(001) Pd8Cu2In surface (space group C2/m), 11.8 Å thick film; DFT (PBEsol); work function 4.86 eV
La2PdAl6, slab model of the (10-10) surface, ≈10-Å-thick layer with the outermost Al substituted by Ga, indices in the ordered crystal's lattice basis; DFT (r2SCAN); work function 3.05 eV
TiPd (space group P4/mmm), (110) surface, 9.9 Å film; HISS; work function 3.96 eV
(11-20) Co3PtNi2 surface (space group P3m1), 7.7 Å thick film; DFT (r2SCAN); work function 4.49 eV